First-principles data

| compound | space group | system | expt. | functional | remark | CBM effective mass [m_e] |
|---|---|---|---|---|---|---|
| beta-quartz SiO2 | - | (10-10) biaxial strain, ε = +1.2% | SiO2 (amorphous): electron mass = 0.5 m_e (film, tunnelling effective mass, thermally grown thin oxide, Fowler-Nordheim tunnelling) | GLLB-SC | doubtful: the differences between the cells may be largely numerical noise or rounding | 0.57 |
| BaScBO3F2 | P-62c | - | - | DFT-PBEsol | - | 1.91 |
| ZnSnO3 | C2/m | +1.5% shear strain between [100] and [010] | - | DFT (LDA) | - | 0.13 |
| 21R-SiC | R3m | +1% biaxial strain in the (0001) plane | unstrained SiC (α, P63mc): electron mass = 0.6 m_e (averaged effective mass) | DFT-PBEsol | - | 0.43 |
| Sn2GeSiO8 | Pm | +1.5% biaxial strain in the (001) plane | - | PBE+D3(BJ) | - | 0.19 |
| ordered Sr0.5Ca0.5TiO3 | No. 123 | - | - | PBEsol+U | - | 0.58 |
| Hf3ZrS5Se3 | Pm | +1.5% uniaxial strain along [100] | - | PBE+D3(BJ) | doubtful | 0.48 |
| Li4CaB2O6 | No. 58 | - | - | DFT-PBE | - | 0.62 |
| gamma-Bi2Sn2O7 | - | (001) biaxial strain, ε = +4.5% | - | WC | - | 0.40 |
| TiSiC2 | P3m1 | P3m1 order with 38% unlike pairs | - | DFT-PBE | - | 1.11 |
| ordered Ga0.5Al0.5P | No. 160 | shear strain of +1.2% between the [0001] and [1-100] directions | - | DFT-PBE | doubtful: the cell may not be fully relaxed | 0.27 |
| delafossite AgAlO2 | R-3m | - | - | DFT-PBE | - | 0.27 |
| InGaO3 | No. 161 | (0001) biaxial strain, ε = -1.5% | - | GLLB-SC | - | 0.25 |
| MgHgZnS3 | No. 156 | - | - | GLLB-SC | - | 0.19 |
| ordered Hf0.5Ti0.5GeO4 | No. 6 | uniaxial [010] strain of +0.8% | - | DFT-PBEsol | doubtful | 4.91 |
| PbSnS2 | - | sheet, +1.5% biaxial strain in its plane | - | GLLB-SC | doubtful | 0.24 |
| GeS | - | two-dimensional (2D) nanosheet | - | DFT-PBE | - | 0.31 |
| SnSSe | - | sheet | - | DFT-PBE | - | 0.35 |
| LuScSi2O7 | No. 5 | (010) biaxial strain, ε = +1.6% | - | DFT-PBE | - | 2.52 |
| CdSiP2 | No. 122 | fixed CdSiAs2 cell | - | DFT-r2SCAN | - | 0.12 |
| Cu3NbSe3S | No. 160 | (11-20) biaxial strain, ε = +2% | - | DFT-r2SCAN | - | 1.10 |
| BaSc2Si2 | No. 99 | - | - | WC | doubtful | 2.43 |
| BaMnO3 | R3m | +4.5% biaxial strain in the (0001) plane, other dimensions held | - | DFT-PBEsol | doubtful | 3.31 |
| Sc2GaAlO6 | P-6m2 | - | - | DFT-r2SCAN | - | 0.59 |
| ScTaO4 | No. 119 | uniaxial [100] strain of +3% | - | DFT-PBEsol | - | 0.47 |
| w-BN | P63mc | - | - | GLLB-SC | - | 0.43 |
| Na2LiAlH6 | No. 225 | uniaxial [110] strain of -2% | - | DFT-r2SCAN | doubtful | 0.54 |
| HfSn3O8 | No. 47 | - | - | rev-vdW-DF2 | - | 0.23 |
| Sb2SSeI2 | Pmn21 | -1% biaxial strain in the (001) plane | - | PBE+D3(BJ) | doubtful: the k-points may have missed a band edge, or a crossing of bands | 0.32 |
| 3R-CuAlO2 | - | (0001) biaxial strain, ε = -1.6% | - | WC | - | 0.64 |
| CdSiO3 | No. 12 | - | - | DFT-PBE | - | 0.34 |
| CdIn2S4 | No. 227 | - | electron mass = 0.18 m_e | DFT (LDA) | - | 0.11 |